DFT results

Task: estimate the PBEsol result for NbSiC2 (space group P3m1).
Answer: E_f 0.02 eV per atom

Q: What does r2SCAN give for B11 ZrAg?
A: The E_f is -0.13 eV per atom.

Task: estimate the r2SCAN result for Al4P2AsSb (space group P-42m).
Answer: E_f -0.54 eV per atom

Task: estimate the LDA result for Mg2AsI (space group P3m1) (remark: doubtful: it includes the strain energy of another functional's geometry).
Answer: E_f -0.89 eV per atom

Task: estimate the PET-OMat-S (machine-learned potential) result for 2H-WSSe (space group P63mc) (remark: doubtful: it includes the strain energy of another functional's geometry).
Answer: E_f -0.66 eV per atom

Task: estimate the PBE+U result for Gd10RhCd3 (space group P63/mmc).
Answer: E_f -0.26 eV per atom

Task: estimate the PBEsol result for Au2Br3 (space group R-3c).
Answer: E_f -0.06 eV per atom

Task: estimate the BLYP result for ordered Hg0.8Zn0.2Te (space group R3m).
Answer: E_f -0.31 eV per atom

Q: What does LAK give for Rb2PbSeSO6 (space group R-3m) (remark: doubtful: it includes the strain energy of another functional's geometry)?
A: The E_f is -1.63 eV per atom.

Q: What does PBE give for Sr2ZrSnO6 (space group P4/mmm)?
A: The E_f is -2.67 eV per atom.

Task: estimate the PBEsol result for zinc(II) sulfide (ZnS) (space group P63mc) (input structure: variant 1 in space group P63mc).
Answer: E_f -0.81 eV per atom
In the lab, ZnS (phase not stated) shows a formation enthalpy of -206 kJ/mol (298 K).

Task: estimate the rSCAN result for ordered In0.4Al0.6As (space group R3m) (remark: doubtful: it includes the strain energy of another functional's geometry).
Answer: E_f -0.51 eV per atom

Q: What does PET-OMat-S (machine-learned potential) give for Hf2VN3 (space group I4/mmm)?
A: The E_f is -1.55 eV per atom.

Q: What does PBE give for YScN2 (space group P3m1)?
A: The E_f is -1.77 eV per atom.

Q: What does PET-OMAD-S (machine-learned potential) give for Ga3AlN3Sb (space group P3m1)?
A: The E_f is -0.50 eV per atom.

Q: What does PET-OMat-S (machine-learned potential) give for Zr2InS3 (space group P-3m1)?
A: The E_f is -1.26 eV per atom.

Task: estimate the vdW-DF2 result for HfSn2GeO8 (space group Cm).
Answer: E_f -2.02 eV per atom

Task: estimate the PBEsol result for manganese(II) chromite (MnCr2O4) (space group I41md).
Answer: E_f -1.88 eV per atom

Task: estimate the optB86b-vdW result for gamma-zirconium monohydride (remark: doubtful: it includes the strain energy of another functional's geometry).
Answer: E_f -0.46 eV per atom

Q: What does PBEsol give for HfZr2NbN4 (space group R3m)?
A: The E_f is -1.79 eV per atom.

Task: estimate the PET-OMAD-S (machine-learned potential) result for InGaNSb (space group Pmm2).
Answer: E_f 0.07 eV per atom

Q: What does r2SCAN+D3(BJ) give for In8TeS3Se4 (space group P3m1)?
A: The E_f is -0.65 eV per atom.

Q: What does SCAN give for Ti2VC3 (space group I4/mmm) (remark: doubtful: it includes the strain energy of another functional's geometry)?
A: The E_f is -0.86 eV per atom.

Task: estimate the PBE+U result for Fe2CrMoO8 (space group C2/m).
Answer: E_f -1.81 eV per atom